Simulation summary

| Formula | Symmetry | Functional | Formation energy [eV per atom] |
|---|---|---|---|
| tetragonal CsPbAlO4 | I-4 | PBE | -1.70 |